Calculations on Bi4I (space group C2/m, monoclinic) with r2SCAN+rVV10 yield a Drude plasma energy ħΩ_p of 2.08 eV, a root-mean-square Fermi velocity of 4.63 ×10⁵ m/s, a ρ_0 × λ of 57.0 ×10⁻¹⁶ Ω m², a plasma frequency along the direction where it is lowest of 1.36 eV, a largest intraband plasma frequency of 2.42 eV and a ρλ along the most favorable axis of 42.2 ×10⁻¹⁶ Ω m².